BEEF-vdW gives Fe6GaAl5 (No. 65) (moments aligned ferromagnetically) a calculated bandgap energy of 0.00 eV.
HSE06+D3 gives Mg2SOCl2 (No. 5) a calculated bandgap energy of 3.01 eV.